{"compound": "ZrNb₂Al", "space_group": "P4/mmm, #123", "method": "PBEsol", "ΔHf [eV/atom]": -0.11}
{"compound": "Cd2ZnSeTe2", "space_group": "Cm", "method": "PBEsol", "remark": "without LO-TO splitting", "highest Γ-point phonon frequency [cm⁻¹]": 206}
{"compound": "Ga₃AlP₂Sb₂", "space_group": "Cmm2, #35", "system": "uniaxial strain ε = +1.5% along [001]", "method": "r2SCAN", "energy relative to the unstrained structure [meV per atom]": 1.413, "σ_uniaxial (tensile > 0) [GPa]": 1.251}
{"compound": "SnGe", "space_group": "F4̄3m, #216", "method": "r2SCAN", "average DOS within approximately ±0.2 eV of the Fermi level [states/eV per atom]": 0.015}